First-principles data

transition-state theory on optB88-vdW//r2SCAN+rVV10 gives the reaction Co(C5H5)* + H2 → CoH* + CpH on amorphous Si3N4 with 4.3 NH2 and 4.3 NH per nm², carrying the product of N-H* + CoCp2 → N-Co(C5H5)* + CpH (1.16 nm² cell, gas at 10 Pa) (remark: not checked against measurements; its edge-sharing tetrahedra may be unusually reactive; one patch of a glass that a learned potential made; the precursor's own reaction is doubtful; the reference surface relaxed to a lower form; the slab has a lower form) a log10 of the rate constant of the reverse reaction in s⁻¹ at 250 °C of 12.8, an Arrhenius desorption energy E_des of the gaseous product, T = 250 °C of 1.08 eV, a log10(k_des/s⁻¹) of the gaseous product at 250 °C of 6.9 and a log10 of the reactive sticking coefficient at 250 °C of -12.9.